First-principles data

Calculations on HfSnSe₂Te₂ (space group Pm, #6) (-3% (001) biaxial strain, out-of-plane dimension fixed) with r2SCAN+D3(BJ) yield a density of states within about 0.4 eV of the Fermi energy of 0.241 states/eV per atom, an E_strain of 20.29 meV per atom and a direction-averaged in-plane stress σ_ip (positive for tension) of -3.902 GPa.
Calculations on ordered W₀.₂₅Mo₀.₇₅O₂ (space group Immm, #71) (at the lattice parameters of WTi₃O₈) with r²SCAN yield a density of states within about 0.4 eV of the Fermi energy of 0.504 states/eV per atom.
With HSE06+D3(BJ), we obtain for V₂TiWS₈ (space group Pmm2, #25) a density of states within about 0.4 eV of the Fermi energy of 0.137 states/eV per atom, a spin polarisation in the vicinity of the Fermi level of 24.78 % and a maximum atom-resolved spin moment of 0.914 μB.
With r²SCAN, we obtain for Ir3NiSi2 (space group P-4m2) a density of states within about 0.4 eV of the Fermi energy of 0.569 states/eV per atom.
With TPSS, we obtain for SiTe₂ (space group Pa-3, #205) a density of states within about 0.4 eV of the Fermi energy of 0.565 states/eV per atom.
With r²SCAN, we obtain for CaZn₇O₁₂ (space group Im-3, #204) (+3% (001) biaxial strain, out-of-plane dimension fixed) a density of states within about 0.4 eV of the Fermi energy of 0.858 states/eV per atom, an E_strain of 17.54 meV per atom and a direction-averaged in-plane stress σ_ip (positive for tension) of 8.627 GPa.
With N12-SX, we obtain for NbMo2Si3C6 (space group P3m1) a density of states within about 0.4 eV of the Fermi energy of 0.264 states/eV per atom.
With r²SCAN, we obtain for Ir₂CoPdSi₂ (space group P3m1, #156) (-3% (0001) biaxial strain, out-of-plane dimension fixed) a density of states within about 0.4 eV of the Fermi energy of 0.469 states/eV per atom, a spin polarisation in the vicinity of the Fermi level of -23.66 %, a maximum atom-resolved spin moment of 1.525 μB, an E_strain of 48.27 meV per atom and a direction-averaged in-plane stress σ_ip (positive for tension) of -21.23 GPa.
Calculations on AlWMo2Co12 (space group P-6m2) with GGA-PBEsol yield a density of states within about 0.4 eV of the Fermi energy of 1.122 states/eV per atom.
With HSE06+D3(BJ), we obtain for C₂H₁₀N₂Te₅ (space group P2₁2₁2, #18) a density of states within about 0.4 eV of the Fermi energy of 0.101 states/eV per atom.
Calculations on CaSn₂Zn₃O₆ (space group P4mm, #99) with MN15-L yield a density of states within about 0.4 eV of the Fermi energy of 0.057 states/eV per atom.
Calculations on W5Si3 (space group I4/mcm) (at 12 GPa) with HSE yield a density of states within about 0.4 eV of the Fermi energy of 0.411 states/eV per atom.
Calculations on Pb₂CdSnTe₄ (space group Imma, #74) (46% unlike-species pairs, Imma ordering) with r²SCAN (remark: doubtful) yield a density of states within about 0.4 eV of the Fermi energy of 0.094 states/eV per atom.
Calculations on CrRh2 (space group Pnma) with TM yield a density of states within about 0.4 eV of the Fermi energy of 0.911 states/eV per atom.
Calculations on ordered Sr₀.₂₅Ca₀.₇₅HfSb₂ (space group R-3m, #166) (pressure: 6 GPa) with vdW-DF yield a density of states within about 0.4 eV of the Fermi energy of 0.227 states/eV per atom.
Calculations on Sc₂TiN₃ (space group Cmcm, #63) with r²SCAN yield a density of states within about 0.4 eV of the Fermi energy of 0.224 states/eV per atom.
With GGA-PBEsol, we obtain for NiTi (space group P31m) (at 8 GPa) a density of states within about 0.4 eV of the Fermi energy of 1.125 states/eV per atom and a maximum atom-resolved spin moment of 0.001 μB.
Calculations on MgCdY₆Zn₄ (space group P4/mmm, #123) with MS-PBEl yield a density of states within about 0.4 eV of the Fermi energy of 0.812 states/eV per atom.
Calculations on Mg₃HfTi₂Ag₆ (space group Cmmm, #65) (at the lattice parameters of Mg₃HfTi₂Pd₆) with HSE yield a density of states within about 0.4 eV of the Fermi energy of 0.431 states/eV per atom, a spin polarisation in the vicinity of the Fermi level of 5.34 % and a maximum atom-resolved spin moment of 1.111 μB.
Calculations on Y4Sb3Bi (space group Pmmm) with DFT-LDA yield a density of states within about 0.4 eV of the Fermi energy of 0.152 states/eV per atom.
With GGA-PBEsol, we obtain for Ti4Pd4Cu4Ga2AlIn (space group I-42m) (on the lattice of Zr4Pd4Cu4Ga2AlIn) a density of states within about 0.4 eV of the Fermi energy of 0.540 states/eV per atom.
With GGA-PBEsol, we obtain for Mn₂Pd₄InSn (space group R-3m, #166) (antiferromagnetic order between adjacent (10-10) planes) a density of states within about 0.4 eV of the Fermi energy of 0.539 states/eV per atom, a maximum atom-resolved spin moment of 3.870 μB and an energy difference ΔE with respect to the ferromagnetically initialised state of 54.88 meV per Mn atom.
Calculations on TiMoTaC₃ (space group C2/m, #12) with WC yield a density of states within about 0.4 eV of the Fermi energy of 0.397 states/eV per atom.
Calculations on TaPt₃Se₈ (space group C2/m, #12) with rVV10 yield a density of states within about 0.4 eV of the Fermi energy of 0.345 states/eV per atom.